crystal & space group & functional & remark & formation energy from the elements [eV/atom] \\
\hline
ZnSnH$_{6}$ & R-3 & DFT-PBEsol & - & 0.29 \\
NaLiHfF6 & P312 & DFT-HSE06 & doubtful: it includes the strain energy of another functional's geometry & -3.59 \\
Ta$_{2}$WCo$_{9}$ & R3m & DFT-r2SCAN & - & -0.02 \\
Ga$_{2}$B$_{3}$NSb$_{4}$ & R3m & DFT-HSE06 & doubtful: it includes the strain energy of another functional's geometry & 0.58 \\
Co$_{3}$PtGe$_{4}$ & C2/m & DFT-PBEsol & - & -0.30 \\
ScBi & Pm-3m & SCAN & - & -0.53 \\
Ag$_{2}$CdSiTe$_{4}$ & Aem2 & optPBE-vdW & doubtful: it includes the strain energy of another functional's geometry & -0.07 \\
Zr$_{3}$Ir$_{2}$PdZnIn$_{2}$ & Amm2 & OFR2 & doubtful: it includes the strain energy of another functional's geometry & -0.72 \\